DFT results

PET-MAD gives a (101̄2) slab of trigonal Ce₃P₂Te (P3̄m1, trigonal) a machine learning force field (MLFF) energy of nondissociative NH₃ adsorption at MLFF-relaxed geometries of -0.84 eV.